DFT (r2SCAN) gives Y2Pd3Sn5 [Cmc21] a D_calc of 8.23 g cm⁻³, a decomposition energy (negative if stable) of 11 meV atom⁻¹, an E_coh of 4.35 eV per atom and a density of states at the Fermi level of 0.43 per eV per atom.

DFT (r2SCAN) gives CaScO(BO3) [#62] a D_calc of 3.29 g cm⁻³, a decomposition energy (negative if stable) of -12 meV atom⁻¹ and an E_coh of 6.74 eV per atom.

DFT (r2SCAN) gives Ca3GeN3 [#148] a D_calc of 3.45 g cm⁻³, a decomposition energy (negative if stable) of -3 meV atom⁻¹ and an E_coh of 4.49 eV per atom.

In experiments on PbCuAsS3 (Pmn21), the density is 5.44 g/cm³ (seligmannite). r2SCAN+rVV10 predicts that seligmannite PbCuAsS3 has a D_calc of 5.46 g cm⁻³, a decomposition energy (negative if stable) of 11 meV atom⁻¹ and an E_coh of 3.65 eV per atom.

DFT (r2SCAN) gives NiZnAl4 [#140] a D_calc of 4.27 g cm⁻³, a decomposition energy (negative if stable) of 30 meV atom⁻¹, an E_coh of 3.66 eV per atom and a density of states at the Fermi level of 0.30 per eV per atom.

DFT (r2SCAN) predicts that CeAu4Zn2 [#139] has a D_calc of 13.41 g cm⁻³, a decomposition energy (negative if stable) of -15 meV atom⁻¹, an E_coh of 3.49 eV per atom and a density of states at the Fermi level of 0.46 per eV per atom.

DFT (r2SCAN) gives Nd2Fe15Co2 [#166] a D_calc of 7.73 g cm⁻³, a decomposition energy (negative if stable) of 110 meV atom⁻¹ and a density of states at the Fermi level of 0.64 per eV per atom.

DFT (PBEsol) gives V4SiN3 [P63/mmc] a D_calc of 5.84 g cm⁻³, a decomposition energy (negative if stable) of 164 meV atom⁻¹ and a density of states at the Fermi level of 0.67 per eV per atom.

DFT (r2SCAN) gives Y5Pt3 [#193] a D_calc of 8.93 g cm⁻³, a decomposition energy (negative if stable) of 41 meV atom⁻¹, an E_coh of 5.76 eV per atom and a density of states at the Fermi level of 0.90 per eV per atom.

r2SCAN0 gives Dy3GaO6 [#36] a D_calc of 8.33 g cm⁻³ and a decomposition energy (negative if stable) of -1 meV atom⁻¹.

DFT (r2SCAN) predicts that Y4Zn3Ga [#25] has a D_calc of 5.49 g cm⁻³, a decomposition energy (negative if stable) of 30 meV atom⁻¹, an E_coh of 3.42 eV per atom and a density of states at the Fermi level of 0.75 per eV per atom.

DFT (r2SCAN) predicts that Zr3Ti3N [Fd-3m] has a D_calc of 5.83 g cm⁻³, a decomposition energy (negative if stable) of 106 meV atom⁻¹, an E_coh of 5.66 eV per atom and a density of states at the Fermi level of 0.77 per eV per atom.

DFT (r2SCAN) gives CeMn4Al8 [#139] a D_calc of 4.65 g cm⁻³, a decomposition energy (negative if stable) of 2 meV atom⁻¹, an E_coh of 3.86 eV per atom and a density of states at the Fermi level of 0.47 per eV per atom.

DFT (r2SCAN) gives Ba4Ti3O10 [Fmm2] a D_calc of 5.95 g cm⁻³, a decomposition energy (negative if stable) of 4 meV atom⁻¹ and an E_coh of 6.32 eV per atom.

DFT (r2SCAN) predicts that MgTi4O9 [#12] has a D_calc of 4.27 g cm⁻³, a decomposition energy (negative if stable) of 129 meV atom⁻¹ and an E_coh of 6.45 eV per atom.

r2SCAN+rVV10 predicts that NaCd2Bi2 [P4/nmm] has a D_calc of 7.06 g cm⁻³, a decomposition energy (negative if stable) of 104 meV atom⁻¹, an E_coh of 1.87 eV per atom and a density of states at the Fermi level of 0.20 per eV per atom.